First-principles data

We ran DFT-PBEsol on HgZn5S5Se (P3m1) and found that its formation energy is -0.68 eV/atom.

When Sb2AsP9 (P1) is calculated with MS0 (remark: doubtful: it includes the strain energy of another functional's geometry), the formation energy is 0.18 eV/atom.